Calculated properties

When Ga1 In1 N4 Sc2 in Pmm2 is calculated with PBEsol (remark: doubtful: the cell and its end members may not have kept one structure), the enthalpy of mixing ΔH_mix from the Pmmn end members ScInN2 and ScGaN2 is 32.00 meV/atom.